DFT results

ZrS2 (Pca21) was studied in DFT-r2SCAN (remark: doubtful: it includes the strain energy of another functional's geometry), where its total energy with respect to the P21/c structure equals 42.54 meV atom⁻¹. gamma-Li<sub>3</sub>PO<sub>4</sub> (-3% biaxial strain in the (001) plane) was studied in DFT-PBEsol, where its harmonic mean of the directional hole effective masses equals 3.076 m_e, its total energy per atom referenced to zero strain equals 10.40 meV atom⁻¹ and its mean in-plane normal stress in the tension-positive convention equals -5.428 GPa. Within DFT-PBEsol, PbGe (I-4m2) is found to have a ρ<sub>calc</sub> of 9.316 g/cm^3, an average nearest-neighbour interatomic distance of 2.917 Å, a lattice parameter a of 5.616 Å, a c lattice constant of 3.163 Å and a mean bond length between the Pb site and its 6 nearest neighbours of 2.999 Å. Within MACE-MPA-0 (machine-learned potential), VCr<sub>2</sub>Sn (Ama2) (remark: without LO-TO splitting) is found to have a highest Γ-point phonon frequency of 234 cm-1.